First-principles data

When HfPtZr (P4/nmm, #129) is calculated with DFT-HSE06 (remark: without LO-TO splitting), the ω_max(Γ) is 233 cm-1.
When lead metaantimonate (PbSb₂O₆) (C2/m, #12) is calculated with HSEsol (remark: without LO-TO splitting), the ω_max(Γ) is 793 cm-1.
When Al₂B (P3̄m1, #164) (at the lattice parameters of Al₂C) is calculated with HSE06+D3(BJ) (remark: without LO-TO splitting), the ω_max(Γ) is 661 cm-1.
We ran DFT-PBEsol on BiGaS₃ (P2₁/m, #11) (remark: without LO-TO splitting) and found that its ω_max(Γ) is 405 cm-1.
When CaRh₄Sn₄Sr (Cmmm, #65) (uniaxial [001] strain of +3%, laterally clamped) is calculated with PET-OMAD-S (machine-learned potential) (remark: without LO-TO splitting), the ω_max(Γ) is 223 cm-1.
When PbS₂Se₂Zn₃ (Pm, #6) is calculated with PET-MAD-S 1.6 (machine-learned potential) (remark: without LO-TO splitting), the ω_max(Γ) is 320 cm-1.
We ran DFT-r2SCAN on GaP₄Sb₃ (P3m1, #156) (remark: without LO-TO splitting) and found that its ω_max(Γ) is 420 cm-1.
When CuS₂Sc (P4̄2₁m, #113) is calculated with DFT-r2SCAN (remark: without LO-TO splitting), the ω_max(Γ) is 367 cm-1.